Task: estimate the r2SCAN+rVV10 result for a Cl atom (bonded to 3 Ru of the surface; one of 3 alike) of the adsorbed product of the step MoCl3* → MoCl2* + Cl* (earlier: MoCl5 dissociates at its bond to Cl, then the fragment gives Cl to the face) on pristine Ru(0001) (coverage 0.99 per nm²) (remark: the product may have lower forms).
Answer: smallest r(Cl–Ru) to a substrate atom 2.44 Å, longest adsorbate–surface Cl–Ru bond 2.50 Å and vertical offset Δz from the highest non-H atom of the pre-adsorption surface 1.9 Å